NbTi2ZrSi8 (space group Pm, No. 6) (-2% uniaxial strain along [100]) was studied in r²SCAN, where its maximum distance from Nb to its first-shell neighbors equals 2.889 Å and its mean transverse strain ε_trans equals 0.573 %.
Within GGA-PBEsol, Nb2VTaO10 (space group Cm, No. 8) is found to have a calculated band gap of 1.05 eV.
Within LDA, Ge2SbScTe5 (space group P3m1, No. 156) (+1.2% biaxial strain in the (0001) plane) is found to have a volume of 28.2 Å³/atom.
Within HSE06@PBE, YKCs2Cl6 (space group Fm-3m, No. 225) is found to have a calculated direct gap Eg,dir of 6.592 eV.
C1b CoMnSb was studied in GGA-PBE, where its total magnetic moment per atom equals 1.00 μ_B/atom. Measurements on it find a saturation moment per atom of 1.4 μB (C1b).
Within SevenNet-0 (machine-learned potential), Ba4KP3O (space group I4/mcm, No. 140) is found to have a bulk elastic modulus of 28 GPa.
Nb2LaKO6 (space group P4/mmm, No. 123) was studied in MACE-MPA-0 (machine-learned potential), where its bulk elastic modulus equals 176 GPa.
TaSi2Ge3 (space group P3m1) was studied in GGA-PBE, where its enthalpy of formation equals 0.43 eV per atom.
Zn2GeSiN4 (space group Pc) was studied in mBJ, where its calculated direct gap Eg,dir equals 3.499 eV.
Within vdW-DF-cx, Ca3O2Se (space group I4/mmm) is found to have a volume of 18.3 Å³/atom.
Na2HgO2 (space group I4/mmm) was studied in LDA (remark: doubtful), where its hole effective mass mh* harmonically averaged over directions equals 1.714 mₑ.
Within PET-OMat-S (machine-learned potential), In6Se7 (space group P2_1/m, No. 11) (-1.6% uniaxial strain along [010]) is found to have a total energy per atom referenced to zero strain of 1.196 meV atom⁻¹ and a uniaxial stress σ (positive in tension) of -0.891 GPa.
Within PET-OMAD-S (machine-learned potential), NaH6TeO6F (space group R3, No. 146) (-2.4% uniaxial strain along [0001]) is found to have a volume of 9.4 Å³/atom.
Within SevenNet-0 (machine-learned potential), a two-dimensional crystal of germanium telluride (-1% biaxial strain in its plane) is found to have a total energy per atom referenced to zero strain of 1.187 meV atom⁻¹ and an average in-plane stress σ2D (+ tensile, − compressive) of -0.409 N/m.
In5P2As2Sb (space group Imm2) (+1.5% biaxial strain in the (001) plane) was studied in GGA-PBE, where its maximum distance from P to its first-shell neighbors equals 2.641 Å and its lattice strain perpendicular to the (001) planes equals -1.599 %.
InNaSe2 (space group R-3m, No. 166) (+2.4% uniaxial strain along [1-100]) was studied in revPBE+D3(BJ), where its total energy per atom referenced to zero strain equals 3.190 meV atom⁻¹ and its uniaxial stress σ (positive in tension) equals 1.797 GPa.